Calculated properties

| Formula | Case | Method | Remark | Result |
|---|---|---|---|---|
| non-crystalline HfO$_2$ layer over a non-crystalline InGaZnO$_4$ underlayer | O atom (bonded to 1 Ga at 1.82 Å, 1 Hf at 2.01 Å and 1 In at 2.19 Å; 2.2 Å from the defect's centre; 0.9 Å into the amorphous InGaZnO4 from the interface) at an O vacancy (charge 0; 0.9 Å into the amorphous InGaZnO4 from the interface) in a stack | HSE06 ΔSCF | atoms' shifts narrowly missed their lab check; one small model of the interface | core-level O 1s binding-energy shift (relative to the same atom without the defect) -0.40 eV |
| α-In$_2$Se$_3$-type monolayer In$_2$Se$_2$Te (Se-In-Se-In-Te, bottom to top) | relaxed from polar initial positions, fourfold metal on the lower side, sixfold on the upper | r2SCAN | not checked against measurements; another form is lower than the polar one | calculated band gap 0.2 eV |